{"compound": "single H atom on a freestanding h-BN monolayer with one B vacancy", "method": "HSE06-D3(BJ) on r2SCAN+rVV10 geometries", "remark": "barely checked against measurements", "binding energy (at its deepest site, against the free atom, positive if bound) [eV]": 5.15, "energy relative to ½ H2 (at its deepest site) [eV]": -2.89, "energy relative to an adatom on the pristine sheet (at its deepest site) [eV]": -5.12}
{"compound": "molybdenum (Mo)", "space_group": "Im-3m", "system": "pair of substitutional Al and S atoms on the Mo sublattice, 108-site supercell, 4.62 Å apart, on lattice sites 4.46 Å apart, sharing 2 host neighbours", "method": "r2SCAN meta-GGA", "remark": "this method missed its lab check on indium's pairs in Cu and Ag; may not be converged with the k-mesh", "binding energy (positive if they attract) [eV]": 0.000}
{"compound": "copper (Cu)", "space_group": "Fm-3m", "system": "Ir_Cu + C_i defect complex, 108-site supercell, 4.08 Å apart, sharing 1 host neighbour, C beside 6 Cu", "method": "r2SCAN meta-GGA", "remark": "not checked against measurements; may not be converged with the k-mesh", "binding energy (positive if they attract) [eV]": 0.009}
{"compound": "one F atom on free-standing monolayer h-BN with a four-atom hole (one N and its three neighbours)", "method": "rev-vdW-DF2 on r2SCAN+rVV10 geometries", "remark": "barely checked against measurements; a lower site may be missing", "binding energy (at its deepest site, against the free atom, positive if bound) [eV]": 3.52, "energy relative to ½ F2 (at its deepest site) [eV]": -2.34, "energy relative to an adatom on the pristine sheet (at its deepest site) [eV]": -1.43}
{"compound": "Ru", "space_group": "P63/mmc", "system": "Cl-F pair (both atoms off-center substitutionals on Ru sites), 96-site supercell, 4.37 Å apart, on lattice sites 4.27 Å apart, sharing no host neighbours, Cl beside 3 Ru, F beside 3 Ru", "method": "PBEsol on rescaled r2SCAN geometries", "remark": "the same calculation in r2SCAN missed its lab check on indium's pairs in Cu and Ag; may include binding to the vacancies beside the guests", "binding energy (positive if they attract) [eV]": 0.007}
{"compound": "iridium (Ir)", "space_group": "Fm-3m", "system": "C_i-F_Ir defect pair (F off-center), 108-site supercell", "method": "PBEsol on rescaled r2SCAN geometries", "remark": "not checked against measurements; may include binding to the vacancy beside F; the interaction reaches far, so further shells and periodic images may matter", "binding energy (of the most stable configuration found, positive if they attract) [eV]": 1.472}
{"compound": "Rh", "space_group": "Fm-3m", "system": "Cu-N pair (Cu on Rh's site and interstitial N), 108-site supercell, 4.26 Å apart, sharing 1 host neighbour, N beside 6 Rh", "method": "r2SCAN meta-GGA", "remark": "not checked against measurements", "binding energy (positive if they attract) [eV]": 0.046}
{"compound": "one Al atom on free-standing pristine monolayer 1H-MoTe2", "method": "r2SCAN+rVV10", "remark": "this method missed its lab check; at its deepest site the atom has taken the place of one Mo, which it pushed off", "binding energy (at its deepest site, against the free atom, positive if bound) [eV]": 2.01, "energy relative to bulk Al (at its deepest site) [eV]": 1.72}
{"compound": "one Mg atom on free-standing monolayer 1H-MoTe2 with O in place of one Te of the upper face", "method": "RPBE on r2SCAN+rVV10 geometries", "remark": "the same calculation in r2SCAN+rVV10 missed its lab check", "binding energy (at its deepest site, against the free atom, positive if bound) [eV]": 0.69, "energy relative to the free atom (at the transition state for passing through) [eV]": 2.19, "energy relative to an adatom on the pristine sheet (at its deepest site) [eV]": -0.68, "energy relative to an adatom on the pristine sheet (at the transition state for passing through) [eV]": 2.20}
{"compound": "niobium metal (Nb)", "space_group": "Im-3m", "system": "H-O interstitial pair, 108-site supercell, 3.41 Å apart, sharing 1 host neighbour, H beside 4 Nb, O beside 6 Nb", "method": "RPBE on rescaled r2SCAN geometries", "remark": "not checked against measurements", "binding energy (positive if they attract) [eV]": -0.017}
{"compound": "NiSi", "space_group": "Pnma", "system": "C-C pair (C off-centre on a vacant Ni site), MnP type structure, 96-site supercell, 3.61 Å apart, on lattice sites 2.69 Å apart, sharing no host neighbours, each C beside 4 Si and 1 Ni", "method": "r2SCAN meta-GGA", "remark": "not checked against measurements; may include binding to the vacancy beside C; the interaction reaches far, so further shells and periodic images may matter", "binding energy (positive if they attract) [eV]": -0.074}
{"compound": "one Pb atom on a free-standing 1H-MoS2 monolayer with an S tetravacancy, two adjacent sites vacant in both the top and bottom faces", "method": "RPBE on r2SCAN+rVV10 geometries", "remark": "the same calculation in r2SCAN+rVV10 missed its lab check", "binding energy (at its deepest site, against the free atom, positive if bound) [eV]": 2.61, "energy relative to the free atom (at the transition state for passing through) [eV]": 1.34, "energy relative to an adatom on the pristine sheet (at its deepest site) [eV]": -2.01, "energy relative to an adatom on the pristine sheet (at the transition state for passing through) [eV]": 1.93}